DFT results

formula, symmetry, theory, remark, B/G, longitudinal elastic wave velocity (v_l) [km s⁻¹], transverse acoustic velocity [km s⁻¹], Debye velocity [km s⁻¹], T_Debye [K], minimum lattice thermal conductivity [W m-1 K-1]
FeZn3, "Pm-3m, #221", DFT-r2SCAN, "metallic, and in good metals electrons carry most of the heat", 2.08, 4.95, 2.68, 2.99, 378, 1.0
CrNbO4, I41md, r2SCAN+U, -, 2.09, 8.31, 4.49, 5.01, 673, 2.0
AgBi2S3F, "P21/m, #11", DFT-r2SCAN, -, 3.39, 2.90, 1.33, 1.50, 160, 0.40
Hf5NbRh4, P4/mmm, DFT-r2SCAN, "metallic, and in good metals electrons carry most of the heat", 4.46, 4.17, 1.73, 1.96, 224, 0.62
LaPd4Ga, "Cmmm, #65", DFT-r2SCAN, "metallic, and in good metals electrons carry most of the heat", 3.01, 4.46, 2.14, 2.40, 272, 0.70
Y6Sb2AsSe3, "C2/m, #12", r2SCAN+rVV10, "metallic, and in good metals electrons carry most of the heat", 1.61, 4.87, 2.84, 3.15, 318, 0.67
La4AsSe2S, "P2/m, #10", r2SCAN+rVV10, "metallic, and in good metals electrons carry most of the heat", 1.85, 4.64, 2.60, 2.89, 285, 0.60
SrMoON2, "P1, #1", DFT-r2SCAN, -, 1.84, 6.08, 3.41, 3.80, 480, 1.3
La6As2TeSe3, "C2/m, #12", r2SCAN+rVV10, "metallic, and in good metals electrons carry most of the heat", 1.84, 4.40, 2.47, 2.75, 265, 0.54
TeSe2, P2, r2SCAN+rVV10, -, 1.83, 2.60, 1.46, 1.62, 157, 0.32
Au4Sb, "I4/m, #87", DFT-r2SCAN, "metallic, and in good metals electrons carry most of the heat", 15.5, 2.90, 0.71, 0.81, 90, 0.34
YRhPdGe2, "P4/nmm, #129", DFT-r2SCAN, "metallic, and in good metals electrons carry most of the heat", 3.34, 4.86, 2.25, 2.53, 288, 0.76